DFT results

Formula	Space group	Theory	Result
Rh₃Y (10-10)	P6₃/mmc	r2SCAN	specific surface energy 1.95 J m-2
La₄O₂₀Pb₄Th₅	Cmcm	r2SCAN	volume per atom 21.6 Å³ per atom